With PET-OMAD-S (machine-learned potential), we obtain for the (100) surface of La5RuSe4 (I4/m) (9.5 Å film) a surface energy of 0.73 J/m2.